Computed values

r2SCAN+D4 gives rhombohedral SiTe(0001) surface (R3m) a surface energy of 0.32 J/m². r2SCAN meta-GGA predicts that monoclinic PtTe5(001) surface (P2/m) has a surface energy of 0.09 J/m². r2SCAN+rVV10 gives the (103) surface of SrY2O2 (I4/mmm) a surface energy of 0.72 J/m². r2SCAN meta-GGA gives cubic SrRu4Sb12(100) surface (Im-3) a surface energy of 0.85 J/m². r2SCAN meta-GGA gives spinel ZnSc2O4(100) surface (remark: may be polar) a surface energy of 1.73 J/m². r2SCAN meta-GGA gives monoclinic Bi2MnSe4(001) surface (C2/m) a surface energy of 0.15 J/m². r2SCAN+rVV10 predicts that tetragonal SrLa2Te4(312) surface (I-42d) has a surface energy of 0.70 J/m². r2SCAN meta-GGA gives tetragonal Hf8N5(100) surface (P-4m2) a surface energy of 1.78 J/m². r2SCAN meta-GGA gives orthorhombic BaTiO3(011) surface (Amm2) (remark: may be polar) a surface energy of 1.20 J/m². r2SCAN meta-GGA gives monoclinic Sc6CP2(10-3) surface (P21/c) a surface energy of 1.34 J/m². r2SCAN+rVV10 gives orthorhombic In5SnSb3Te(510) surface (C2221) a surface energy of 0.54 J/m². r2SCAN+rVV10 predicts that monoclinic LiTi2S4(100) surface (C2/m) has a surface energy of 0.44 J/m².